{"compound": "Al5N4P", "space_group": "I-4m2", "method": "DFT-r2SCAN", "volume [Å^3/atom]": 12.0}
{"compound": "cubic perovskite SrTaO3", "space_group": "Pm-3m", "system": "+3% biaxial strain in the (110) plane", "method": "r2SCAN+SOC", "volume [Å^3/atom]": 13.5}
{"compound": "MoSiO2", "space_group": "P3m1", "method": "r2SCAN+rVV10", "formation enthalpy [eV per atom]": -1.33}
{"compound": "Co2YCaSi", "space_group": "Imm2", "method": "DFT-PBEsol", "volume [Å^3/atom]": 17.4}
{"compound": "Mn2Rh3P", "space_group": "P-3m1", "method": "DFT-r2SCAN", "total magnetic moment per atom [Bohr magnetons per atom]": 1.67}
{"compound": "KInBiH", "space_group": "P3m1", "method": "r2SCAN+rVV10", "orientationally averaged effective hole mass (harmonic average) [mₑ]": 0.085, "Hill shear modulus [GPa]": 14.57, "Hill-averaged Young's modulus [GPa]": 35.82, "elastic constant C11 [GPa]": 61.19, "elastic constant C12 [GPa]": 19.83}
{"compound": "CsKPdSi2", "space_group": "P3m1", "system": "on the lattice of CsRbPdSi2", "method": "DFT-r2SCAN", "elastic constant C33 [GPa]": 153.1, "elastic constant C44 [GPa]": 1.47, "Poisson's ratio ν_H in the Hill approximation": 0.300}
{"compound": "SnFe4Hf3", "space_group": "R-3m", "method": "DFT-HSE06", "computed energy gap [eV]": 1.45}
{"compound": "AlIn2GaP3Sb", "space_group": "Pm", "system": "+1.6% biaxial strain in the (001) plane", "method": "DFT-PBEsol", "E(ε) − E(0) [meV atom⁻¹]": 5.377, "mean in-plane stress (negative in compression) [GPa]": 2.163}
{"compound": "Fe3Pd2Co3", "space_group": "P3m1", "method": "HSE12s", "computed energy gap [eV]": 0.00}
{"compound": "Zn2CdMgO4", "space_group": "Pmm2", "method": "MACE-MPA-0 (machine-learned potential)", "Hill shear modulus [GPa]": 33.92, "Hill-averaged Young's modulus [GPa]": 92.15, "Poisson's ratio ν_H in the Hill approximation": 0.358, "longitudinal acoustic velocity (polycrystalline average) [km/s]": 5.459, "shear sound speed (polycrystalline) [km/s]": 2.564, "Debye temperature Θ_D from the average sound velocity [K]": 362.4}
{"compound": "C4H4N8O2", "space_group": "P21/c", "system": "-1.2% uniaxial strain along [001]", "method": "HISS", "CBM effective mass [mₑ]": 4.57}
{"compound": "AlRu12Si3", "space_group": "P4/mmm", "method": "DFT-r2SCAN", "formation enthalpy [eV per atom]": 0.05}
{"compound": "CoFe3Hf4", "space_group": "Pmmm", "method": "PET-OMat-S (machine-learned potential)", "lowest zone-center optical phonon frequency (negative if imaginary) [1/cm]": 68.41}
{"compound": "AlCo4Mn2Ge", "space_group": "P4/mmm", "method": "DFT-r2SCAN", "total magnetic moment per atom [Bohr magnetons per atom]": 1.14}
{"compound": "AlGaNSb", "space_group": "Pmc21", "method": "PET-OMat-S (machine-learned potential)", "Hill shear modulus [GPa]": 31.75, "Hill-averaged Young's modulus [GPa]": 83.60, "Poisson's ratio ν_H in the Hill approximation": 0.317, "longitudinal acoustic velocity (polycrystalline average) [km/s]": 4.804, "shear sound speed (polycrystalline) [km/s]": 2.488, "Debye temperature Θ_D from the average sound velocity [K]": 311.7}
{"compound": "TaHfK2O6", "space_group": "P4/mmm", "system": "P4/mmm order with 67% unlike pairs", "method": "DFT-PBEsol", "electronic density of states near the Fermi level (within about 0.4 eV) [states/eV per atom]": 0.511, "ΔE vs. Fm-3m order [meV atom⁻¹]": 8.895}
{"compound": "Ba4Zn2N2AsP", "space_group": "Pm", "method": "DFT-r2SCAN", "computed energy gap [eV]": 0.93}
{"compound": "orthorhombic ZnCu2GeS4", "system": "-0.8% uniaxial strain along [010]", "method": "MACE-MPA-0+D3(BJ) (machine-learned potential)", "E(ε) − E(0) [meV atom⁻¹]": 0.302, "uniaxial stress (tension positive) [GPa]": -0.657}
{"compound": "Ca3Ga3Si2TaO14", "space_group": "P321", "method": "DFT-r2SCAN", "CBM effective mass [mₑ]": 0.72}
{"compound": "Cu2InAlO4", "space_group": "P2/m", "system": "at 3 GPa", "method": "mBJ", "CBM effective mass [mₑ]": 0.65}
{"compound": "Bi2S2Se", "space_group": "Immm", "method": "MS-B86bl", "computed E_g^dir [eV]": 1.049}
{"compound": "hexagonal NiSrO3", "system": "+2.4% biaxial strain in the (11-20) plane, other dimensions held", "method": "DFT-r2SCAN", "computed E_g^dir [eV]": 1.853}
{"compound": "NbW3S3Se5", "space_group": "P3m1", "method": "r2SCAN+D3(BJ)", "formation enthalpy [eV per atom]": -0.82}